First-principles data

We ran GGA-PBEsol on gallium-doped wurtzite Al0.75Sc0.25N (8.33% of cation sites) ((0001) film, +1% biaxial strain, one Al32Sc12Ga4N48 SQS) (remark: not checked against measurements) and found that its clamped static relative permittivity perpendicular to the c axis is 9.90 and its low-frequency dielectric constant for E ∥ c, clamped cell is 13.49.
When wurtzite AlN with Sc on 25% of the cation sites ((0001) film at 0% biaxial strain, one quasi-random Al36Sc12N48 cell) is calculated with LDA (remark: not checked against measurements), the clamped static relative permittivity perpendicular to the c axis is 9.39 and the low-frequency dielectric constant for E ∥ c, clamped cell is 12.58.
We ran r²SCAN on indium-doped wurtzite GaN (33.3% of cation sites) ((0001) film, +3% biaxial strain, one Ga32In16N48 SQS) (remark: not checked against measurements) and found that its clamped static relative permittivity perpendicular to the c axis is 11.98 and its low-frequency dielectric constant for E ∥ c, clamped cell is 12.58.
We ran GGA-PBEsol on wurtzite GaN with In on 16.7% of the cation sites ((0001) film at -3% biaxial strain, one quasi-random Ga40In8N48 cell) (remark: not checked against measurements) and found that its clamped static relative permittivity perpendicular to the c axis is 10.02 and its low-frequency dielectric constant for E ∥ c, clamped cell is 11.50.